crystal  symmetry  case  functional  calculated minimum direct band gap [eV]
AgBiAsI  P3m1, no. 156  (11-20) facet, slab thickness = 4.3 Å  WC  1.278